Simulation summary

Formula, System, Theory, Remark, Energy relative to 0.875 perovskite BaTiO3 + 0.125 perovskite LaScO3 [meV per formula unit]
"(La, Sc) co-substituted perovskite BaTiO₃ (1 La on Ba sites and 1 Sc on Ti sites per 8 formula units)", "one special quasirandom structure, stress-free", HSE06 on r2SCAN+rVV10 geometries, not checked against measurements, -12.9